crystal, space group, theory, lowest optical phonon at the zone centre (negative if imaginary) [cm⁻¹]
HfCo6Ga5, Cmmm, PBEsol, 113.8
SrCuNiF6, "C2, No. 5", MACE-MPA-0 (machine-learned potential), 91.88
PdAuIn4, "P4/mmm, No. 123", PET-OMat-S (machine-learned potential), 69.98
barium hafnium sulfide, "R-3c, No. 167", PBEsol, -27.66
TaWN, "P31m, No. 157", MACE-MPA-0 (machine-learned potential), 20.30
K4H3F, "I4/mmm, No. 139", SevenNet-0+D3(BJ) (machine-learned potential), 82.19
TaCrN, "P31m, No. 157", PBEsol, 120.4
TiNb5, "Cmmm, No. 65", PET-MAD-S 1.6 (machine-learned potential), 79.51
Ca2LaAg2Ge2, "R-3m, No. 166", PET-OMat-S (machine-learned potential), 54.95
Au2SnBi, "P-6m2, No. 187", PBEsol, 56.01
Sr2PdGa3, P-6m2, PET-MAD-S 1.6 (machine-learned potential), 60.78
WRu2, "I41/amd, No. 141", MACE-MPA-0 (machine-learned potential), 61.93
Cd2Zn3S2Te3, "R3m, No. 160", PET-OMat-S (machine-learned potential), 21.80
Ti4Nb3Pt2, P-3m1, PET-OMat-S (machine-learned potential), 91.32
Ni3AuSb8, "R-3, No. 148", PBEsol, 61.67
BaHfAs2, "R-3m, No. 166", PBEsol, 83.77
WCo2Ni, "I-4m2, No. 119", PBEsol, 176.2
BaIrNiZn, "R3m, No. 160", PBEsol, 51.07
Ta2W3Mo2, "R-3m, No. 166", PBEsol, 140.0
SrIrPdGa2, "P4/nmm, No. 129", PET-OMat-S (machine-learned potential), 45.98
Ti2WCo3Ge3, "Amm2, No. 38", PBEsol, 46.99
BeTl2SiTe4, "I-42m, No. 121", PET-OMat-S (machine-learned potential), 11.28
Cd2HgZn2S5, "Cm, No. 8", PBEsol, 29.25
ScRhPtIn, "I-4m2, No. 119", PBEsol, 115.9
CoNi2, I41/amd, PBEsol, 117.6
FrTlCl3, "Fm-3m, No. 225", PBEsol, -26.21
Au8Ag3, "C2/m, No. 12", PET-OMat-S (machine-learned potential), 35.05
La3RhPt2In3, "P-62m, No. 189", MACE-MPA-0 (machine-learned potential), 67.25
RbCrSe2, "R-3m, No. 166", PET-OMat-S (machine-learned potential), 69.26
BaLa3, P4/mmm, PBEsol, 40.30
TiTaGe, "I4/mmm, No. 139", PBEsol, 115.6
In5P2AsSb2, "Imm2, No. 44", PBEsol, 33.64